Computed values

We ran Stillinger-Weber (force field) on wurtzite GaN [P63mc] (-1% biaxial strain in the (0001) plane) and found that its strain energy per atom is 2.955 meV/atom and its average in-plane stress (tensile positive) is -4.163 GPa.

When tetragonal ordered Al0.5Ga0.5P [P-4m2] (-1% biaxial strain in the (001) plane) is calculated with PET-OMat-S (machine-learned potential), the strain energy per atom is 1.724 meV/atom and the average in-plane stress (tensile positive) is -1.334 GPa.

When β-Si3N4 [P63/m] (+2.25% uniaxial strain along [0001]) is calculated with PET-OMAD-S+D3(BJ) (machine-learned potential), the strain energy per atom is 7.358 meV/atom and the σ (uniaxial, tension positive) is 9.878 GPa.

When monoclinic Co-Fe compound Co3Fe [C2/m] (+1.2% biaxial strain in the (001) plane) is calculated with PBEsol (remark: doubtful), the strain energy per atom is 2.869 meV/atom.

We ran PET-OMat-S (machine-learned potential) on orthorhombic Mn-Co-Pd-Ni compound MnCoPdNi [Pmmm] (-3% biaxial strain in the (100) plane) and found that its strain energy per atom is 14.65 meV/atom and its average in-plane stress (tensile positive) is -6.735 GPa.

We ran SevenNet-0 (machine-learned potential) on cubic ordered In0.75Al0.25P [P-43m] (+1.2% biaxial strain in the (001) plane) and found that its strain energy per atom is 2.075 meV/atom and its average in-plane stress (tensile positive) is 1.107 GPa.

We ran PET-MAD-S 1.6 (machine-learned potential) on rhombohedral ordered Si0.5Ge0.5 [R3m] (+0.8% biaxial strain in the (0001) plane) and found that its strain energy per atom is 1.488 meV/atom and its average in-plane stress (tensile positive) is 1.378 GPa.

We ran SevenNet-0 (machine-learned potential) on ZrCo6Ge3Si3 [P-6m2] (+0.8% biaxial strain in the (0001) plane) and found that its strain energy per atom is 1.532 meV/atom and its average in-plane stress (tensile positive) is 2.317 GPa.

When cuprite-type Ag2O (-2.4% biaxial strain in the (001) plane, other dimensions held) is calculated with PBEsol, the strain energy per atom is 12.03 meV/atom and the average in-plane stress (tensile positive) is -5.008 GPa.

We ran PBEsol on zinc-blende AlP [F-43m] (+1.6% uniaxial strain along [110]) and found that its strain energy per atom is 1.943 meV/atom and its σ (uniaxial, tension positive) is 1.904 GPa.

When orthorhombic ordered Zr0.5Ti0.5O2 [Cmmm] (+1.6% biaxial strain in the (100) plane, other dimensions held) is calculated with LDA, the strain energy per atom is 10.66 meV/atom and the average in-plane stress (tensile positive) is 9.149 GPa.

We ran PET-OMat-S (machine-learned potential) on orthorhombic zirconium titanium nitride (Zr5TiN6) [Pmmm] (-2% biaxial strain in the (001) plane) and found that its strain energy per atom is 13.56 meV/atom and its average in-plane stress (tensile positive) is -9.561 GPa.

We ran EAM (force field) on TaWCo6 [P4/mmm] (-3.6% biaxial strain in the (001) plane, other dimensions held) and found that its strain energy per atom is 46.17 meV/atom and its average in-plane stress (tensile positive) is -18.12 GPa.

When t-ZrO2 (+1.2% uniaxial strain along [001]) is calculated with RPBE, the strain energy per atom is 1.048 meV/atom and the σ (uniaxial, tension positive) is 2.347 GPa.

When a two-dimensional structure of PtAsF (+3% uniaxial strain in its plane, at right angles to a shortest lattice vector) is calculated with PET-OMat-S (machine-learned potential), the strain energy per atom is 3.420 meV/atom and the uniaxial membrane stress (negative in compression) is 1.090 N/m.

When a sheet of Bi3SbTe6 (+3% biaxial strain in its plane) is calculated with PBEsol, the strain energy per atom is 11.90 meV/atom and the mean in-plane 2D stress (positive = tensile) is 1.938 N/m.

We ran PBE on orthorhombic scandium lead niobium oxide (ScPb2NbO6) [Amm2] (-3% biaxial strain in the (100) plane) and found that its strain energy per atom is 13.83 meV/atom and its average in-plane stress (tensile positive) is -5.383 GPa.

When tetragonal potassium iron bismuth arsenide (KFe2BiAs) [I4mm] (+2.25% biaxial strain in the (100) plane) is calculated with PBEsol (remark: doubtful), the strain energy per atom is -2.020 meV/atom.

We ran PBE+D4 on zinc-blende InSb [F-43m] (-2% biaxial strain in the (111) plane) and found that its strain energy per atom is 7.728 meV/atom and its average in-plane stress (tensile positive) is -1.824 GPa.

We ran PET-OMat-S+D3(BJ) (machine-learned potential) on γ-GaSe [R3m] (+3% biaxial strain in the (0001) plane) and found that its strain energy per atom is 14.12 meV/atom and its average in-plane stress (tensile positive) is 2.943 GPa.

We ran PET-MAD-S 1.6+D3(BJ) (machine-learned potential) on wurtzite HgTe (+0.75% biaxial strain in the (11-20) plane) and found that its strain energy per atom is 0.892 meV/atom and its average in-plane stress (tensile positive) is 0.487 GPa.

When tetragonal ordered Hf0.25Zr0.75O2 [P-4m2] (+1% uniaxial strain along [110]) is calculated with PET-MAD-S 1.6+D3(BJ) (machine-learned potential), the strain energy per atom is 1.513 meV/atom and the σ (uniaxial, tension positive) is 4.326 GPa.

When bct Sn [I4/mmm] (-2.4% uniaxial strain along [100]) is calculated with GFN1-xTB (tight binding), the strain energy per atom is -4.106 meV/atom and the σ (uniaxial, tension positive) is 2.343 GPa.

When trigonal Ga-Al compound GaAl2 [P-3m1] (+2.4% biaxial strain in the (0001) plane) is calculated with r2SCAN (remark: doubtful), the strain energy per atom is 5.302 meV/atom.

We ran MACE-MPA-0 (machine-learned potential) on FeCo4 [I4/mmm] (+2% uniaxial strain along [100], other dimensions held) and found that its strain energy per atom is 3.531 meV/atom and its σ (uniaxial, tension positive) is 4.987 GPa.

We ran PBEsol on trigonal cadmium magnesium zinc oxide (Cd3MgZn2O6) [P31m] (+1% uniaxial strain along [11-20], other dimensions held) and found that its strain energy per atom is 0.625 meV/atom and its σ (uniaxial, tension positive) is 1.401 GPa.

We ran r2SCAN on Sn5Ge11 [Pm] (+0.8% biaxial strain in the (001) plane) and found that its strain energy per atom is 1.256 meV/atom and its average in-plane stress (tensile positive) is 1.091 GPa.

When α-CaF2 (-1.5% uniaxial strain along [110]) is calculated with PET-OMAD-S (machine-learned potential), the strain energy per atom is 0.921 meV/atom and the σ (uniaxial, tension positive) is -1.516 GPa.

We ran PET-OMat-S (machine-learned potential) on beta-PtO2 [Pnnm] (-1.2% biaxial strain in the (001) plane) and found that its strain energy per atom is 3.448 meV/atom and its average in-plane stress (tensile positive) is -4.254 GPa.

We ran PBE on rhombohedral Pb7S4Se3 [R-3m] (-1% uniaxial strain along [11-20]) and found that its strain energy per atom is 0.543 meV/atom and its σ (uniaxial, tension positive) is -0.616 GPa.

When trigonal Sn3Ge4Si5 [P3m1] (-1% biaxial strain in the (0001) plane) is calculated with PBE, the strain energy per atom is 2.359 meV/atom and the average in-plane stress (tensile positive) is -1.494 GPa.

When cuprite Cu2O (+3% biaxial strain in the (111) plane) is calculated with PBE, the strain energy per atom is 4.136 meV/atom and the average in-plane stress (tensile positive) is 1.967 GPa.